Computed values

formula & space group & method & remark & formation energy [eV/atom] \\
\hline
CdSiMoO$_6$ & P312 & DFT-PBE & doubtful: it includes the strain energy of another functional's geometry & -1.90 \\